- PdPtHfSc (space group F-43m): DFT-PBEsol incompressibility 160 GPa
- alpha-silver aluminate, +0.8% biaxial strain parallel to (0001): DFT (r2SCAN) lowest optical-branch frequency at the BZ center (negative for an imaginary mode) 98.17 cm⁻¹, average κL at 300 K 40.27 W m⁻¹ K⁻¹, lattice thermal conductivity κ⊥ (normal to c) at 300 K 41.90 W m⁻¹ K⁻¹, c-axis phonon thermal conductivity κph at T = 300 K 37.02 W m⁻¹ K⁻¹, orientation-averaged phonon thermal conductivity at 300 K for isotopically pure material 40.75 W m⁻¹ K⁻¹
- Sn2Ni3Cu3 (space group Fmmm): hybrid DFT (HSE06) cell volume per atom 13.3 Å³/atom
- C15 ZrCr2 (space group Fd-3m): HSEsol lowest optical-branch frequency at the BZ center (negative for an imaginary mode) 196.1 cm⁻¹
- Pd3NbMg2 (space group P4/mmm), -1% biaxial strain parallel to (100): DFT (r2SCAN) lowest optical-branch frequency at the BZ center (negative for an imaginary mode) 86.77 cm⁻¹
- BaLi2SiS4 (space group I-42m), keeping the Li2RaSiS4 lattice: DFT (r2SCAN) low-frequency dielectric constant 9.1
- VTiBr6 (space group P-31m): HSE06+D3(BJ) Hill-averaged shear modulus GH 10.48 GPa, Young's modulus (Voigt–Reuss–Hill average) 26.17 GPa, elastic modulus C11 29.76 GPa, elastic modulus C12 7.05 GPa, elastic modulus C13 4.68 GPa, elastic modulus C33 75.00 GPa
- Ti3TeSe (space group Cmcm): DFT (LDA) (remark: doubtful: it includes the strain energy of another functional's geometry) E_f -0.78 eV/atom